## Ba8Bi5Se (I-4, tetragonal), neutral vacancy on the Ba sublattice (V_Ba) (9-fold site), 28-atom cell
r²SCAN results
mean outward shift of the defect site's first shell of neighbours: -0.039 Å
largest shift of a host atom: 0.634 Å

## CaBi2F8 (I4/mmm, tetragonal)
PBEsol results
lowest optical phonon at the zone centre (negative if imaginary): 63.28 cm⁻¹

## CaAg2O4 (I41/a, tetragonal), Pd at the Ag position (Pd_Ag), 1 in 8
LDA results
remark: doubtful: it includes the strain energy of another functional's geometry
substitution energy: -0.38 eV

## stannite-type copper manganese tin selenide
r2SCAN+rVV10 results
density of states within about 0.4 eV of the Fermi level: 0.105 states/eV per atom
spin polarisation near the Fermi level: 35.31 %
largest spin moment on one atom: 4.396 μB

## LaIn2BiSe4 (P2/m, monoclinic), neutral vacancy on the In sublattice (V_In) (site 2 of 2), 32-atom cell
PBEsol results
calculated gap between filled and empty levels: 0.000 eV

## Hf4NbZn5 (101) (P4/mmm, tetragonal), 13.0 Å film
PBEsol results
surface energy: 2.08 J/m²

## MgCd3Se4 (P-43m, cubic)
HSE06 results
longitudinal speed of sound in a polycrystal: 3.826 km/s
transverse speed of sound in a polycrystal: 1.836 km/s
elastic Debye temperature: 201.7 K

## SnGe (P-4m2, tetragonal), neutral vacancy on the Ge sublattice (V_Ge) (next to 4 Sn), 32-atom cell, Ge-rich
r2SCAN+rVV10 results
remark: doubtful: it includes the strain energy of another functional's geometry
formation energy: 1.36 eV